Computed values

* MgZn3Se4 (P-43m), Pd on the Mg site (Pd_{Mg}), ordered alloy: r²SCAN (remark: this charge state isn't settled) nearest-neighbour Pd–Se distance, charge state +1 2.51 Å, palladium displacement from the lattice site in the +1 charge state 0.00 Å
* antimonselite (antimony(III) selenide), Pd on the Sb site (Pd_{Sb}), Wyckoff position 4c, coordinated by 5 Se at an average distance of 2.84 Å: DD-RSH-CAM nearest-neighbour Pd–Se distance, charge state +1 2.42 Å, palladium displacement from the lattice site in the +1 charge state 0.30 Å, nearest-neighbour Pd–Se distance, charge state 0 2.51 Å, palladium displacement from the lattice site in the 0 charge state 0.31 Å, nearest-neighbour Pd–Se distance, charge state -1 2.50 Å, palladium displacement from the lattice site in the -1 charge state 0.16 Å